Computed values

When ThCoH3 (space group Pm-3m) is calculated with r²SCAN, the V/N is 9.6 Å³/atom. We ran r²SCAN on Ba2Au (space group R-3m) and found that its heat of formation is -0.55 eV per atom. We ran r²SCAN on Ti2Se2S (space group P21/m) and found that its density ρ is 4.71 g cm⁻³, its decomposition energy ΔE_d (compound minus competing phases) is 21 meV per atom, its atomisation energy per atom is 4.92 eV per atom and its density of states at the Fermi level is 0.39 per eV per atom. We ran r²SCAN on Cu2HgIn3 (space group Pmma) and found that its K is 70 GPa, its modulus of rigidity (G) is 28 GPa and its elastic modulus is 74 GPa.